DFT results

AlBN2 [No. 156], pressurized to 10 GPa by r2SCAN -> change in volume -3.538 %
Al6As5Sb [No. 115], pressurized to 1 GPa by r2SCAN -> change in volume -1.336 %